crystal, case, theory, remark, result
BSG oxide with a 4:15 B-to-Si atomic ratio (simulation cell Si30B8O72), "reaction B-O + HCl → B-Cl + H-O of one molecule with one B-O bond, in the product, at one 1.37 Å B–O bond picked for a low product, with the attacked B bonded to 3 O, and the leaving O to 2 B at 130° to the bond", r2SCAN+rVV10, the glass is a bond-switching model, Bader charge of the attacked B 2.33 e; Bader charge of the leaving O -1.45 e; Bader charge of the molecule's Cl -0.72 e; Bader charge of the transferred H 0.65 e
"SiBCN (amorphous, 8 at% H, model formula Si28B24N54C8H10)", "reaction B-C + CH3OH → B-OCH3 + H-C of one molecule with one B-C bond, at one 1.55 Å bond picked as typical, with the attacked B bonded to 2 N and 1 C, and the leaving C to 2 B and 2 Si at angles of 99°, 111° and 118° to the bond, before the molecule comes", r2SCAN+rVV10, the glass is a bond-switching model, Bader charge of the attacked B 2.18 e; Bader charge of the leaving C -2.74 e
amorphous sp²-bonded BN, "reaction B-N + HCl → B-Cl + H-N of one molecule with one B-N bond, at one 1.46 Å bond picked as typical, with the attacked B bonded to 3 N, and the leaving N to 3 B at angles of 121° and 129° to the bond, in the product", r2SCAN+rVV10, the glass is a bond-switching model; the molecule splits at another bond first, Bader charge of the attacked B 2.22 e; Bader charge of the leaving N -1.91 e; Bader charge of the molecule's Cl -0.73 e; Bader charge of the transferred H 0.40 e